First-principles data

AlN, Zn on the Al site complexed with Zn on the Al site (ZnAl–ZnAl), charge 0, spin 1, about Cs symmetry, nucleus: Al with 4 N at 1.87 to 1.90 Å, 4.38 Å from the atom with the most spin, mean of 2 alike / HSE06 (remark: sensitive to the k-mesh; the isotropic part lacks core polarization) / isotropic ²⁷Al HFCC -12.3 MHz / ²⁷Al dipolar hyperfine coupling b (A∥ = a_iso + 2b) 0.56 MHz
alpha-Al2O3 (R-3c, #167), Al vacancy complexed with Hf on the Al site (VAl–HfAl), charge -3, spin 1/2, about C1 symmetry, nucleus: Al with 6 O at 1.85 to 2.01 Å, 3.62 Å from the atom with the most spin / r²SCAN on HSE06 geometries (remark: the isotropic part lacks core polarization) / isotropic ²⁷Al HFCC 30.1 MHz / ²⁷Al dipolar hyperfine coupling b (A∥ = a_iso + 2b) 1.53 MHz